r²SCAN+rVV10 predicts that La<sub>6</sub>AsTe<sub>5</sub> (C2/m) has a plasma frequency ω<sub>p</sub> of 3.44 eV, a square root of the mean-square Fermi velocity of 5.21 ×10⁵ m/s, an electrical resistivity times electron MFP of 22.5 ×10⁻¹⁶ Ω m², a smallest principal plasma frequency of 3.18 eV, a maximum plasma frequency of 3.62 eV and an electrical resistivity times electron mean free path (ρ·λ) for transport along the best axis of 20.7 ×10⁻¹⁶ Ω m².
r²SCAN predicts that BaSn<sub>5</sub> (Immm) has a plasma frequency ω<sub>p</sub> of 5.60 eV, a square root of the mean-square Fermi velocity of 9.31 ×10⁵ m/s, an electrical resistivity times electron MFP of 16.2 ×10⁻¹⁶ Ω m², a smallest principal plasma frequency of 3.51 eV, a maximum plasma frequency of 6.45 eV and an electrical resistivity times electron mean free path (ρ·λ) for transport along the best axis of 12.6 ×10⁻¹⁶ Ω m².